First-principles data

formula & symmetry & method & result \\
\hline
MgY$_{4}$La & P4/mmm & r2SCAN & imaginary part of the dielectric constant due to interband transitions at 3 eV 9.9; imaginary part of the dielectric constant due to interband transitions at 5 eV 3.3 \\
PdV$_{6}$As & Pm$\bar{3}$ & r2SCAN & imaginary part of the dielectric constant due to interband transitions at 0.5 eV 83; imaginary part of the dielectric constant due to interband transitions at 0.75 eV 66; imaginary part of the dielectric constant due to interband transitions at 1 eV 62; imaginary part of the dielectric constant due to interband transitions at 1.25 eV 60; imaginary part of the dielectric constant due to interband transitions at 1.5 eV 60; imaginary part of the dielectric constant due to interband transitions at 2 eV 31 \\